First-principles data

compound & symmetry & functional & result \\
\hline
Mn2Sb3O5I3 & P-1, triclinic & r2SCAN+U+rVV10 & formation energy from the elements -1.4 eV per atom \\
Sc2AsTe & R-3m & r2SCAN meta-GGA & real part of the dielectric constant at a wavelength of 633 nm 6.6; imaginary part of the dielectric function at 633 nm 7.9 \\
NpRa3O6 & C2/m, monoclinic & r2SCAN+U & maximum spin moment within an atomic sphere 1.07 Bohr magnetons \\
NpAmO3 & Pnma & r2SCAN+U & Am 5f electron count per atom (filled states) 6.7; occupied Am 5f band center relative to the valence band maximum -0.29 eV; O 2p electron count per atom (filled states) 4.7; occupied O 2p band center relative to the valence band maximum -4.97 eV \\
OsAg2Cl4F2 & C2/m, monoclinic & r2SCAN+rVV10 & calculated minimum direct band gap 1.40 eV; calculated E_gap with SO coupling 1.06 eV \\
CuMgSi4O10 & P4/ncc & r2SCAN meta-GGA & net magnetization 0.1 μB per atom \\
Sr2AgO2F & R-3m & r2SCAN meta-GGA & shear modulus of elasticity 15.5 GPa; tensile modulus 42.8 GPa; Poisson coefficient 0.38; density 4.81 g/cc; K 58.9 GPa; elastic anisotropy (universal index) 0.16 \\
Sn12Co4Ba & Im-3, cubic & r2SCAN meta-GGA & formation energy from the elements 0.0 eV per atom \\
AgNiC2O6 & C2/c, monoclinic & r2SCAN+U & mean Bader basin volume V_Bader of Ag 15.1 Å^3; mean Bader basin volume V_Bader of Ni 9.8 Å^3; mean Bader basin volume V_Bader of C 3.0 Å^3; mean Bader basin volume V_Bader of O 12.4 Å^3 \\
In2TeO6 & P321, trigonal & GW (G0W0@r2SCAN) & calculated energy band gap 3.6 eV \\
monoclinic GeP & - & r2SCAN+rVV10 & nearest-neighbour bond length d(Ge–P) 2.34 Å \\
K3HPo & Pm-3m, cubic & r2SCAN shifted to the HSE06 gap + SOC & direct-transition absorption onset at α = 10 × 10⁴ cm⁻¹ 3.11 eV; α_dir(589 nm) 0.00 per μm; ideal solar cell efficiency for a 0.5 μm thick absorber with direct absorption only 7.0 % \\